Computed values

hydroxylated (101) face of α-cristobalite SiO2 with 4.9 OH nm⁻² present as single silanols, band of the antisymmetric C-H stretch of CH3 bonded to Si (6 modes per cell) at the reacting site before the step O-SiMe3* + HfCl4 → O-HfCl3* + SiMe3Cl (earlier: SiMe3(NMe2) binds at O-H and loses NMe2 as HNMe2), cell area 1.6 nm² | DFT-PBEsol (remark: such values missed their lab check in r2SCAN+rVV10) | intensity-weighted mean harmonic frequency 3036 1/cm